Computed values

At the r2SCAN level, Rb2Zn5Sb4 in Cmcm, no. 63 shows a bulk modulus K of 38 GPa.
According to r2SCAN+rVV10, BaV2O6 in C222 has a volume per atom of 15.5 Å³ per atom.